Simulation summary

According to r²SCAN+rVV10, Ni substituting for Rh in Mg6Rh2Pt [P-3m1] (1 in 8) has a DOS near EF (about ±0.4 eV) of 0.326 states/eV per atom. At the r2SCAN level, niobium substituting for titanium (Nb_Ti) (site 2 of 2) in GaTi4C2Se [P-6m2] (1 out of 16) shows a DOS near EF (about ±0.4 eV) of 0.321 states/eV per atom.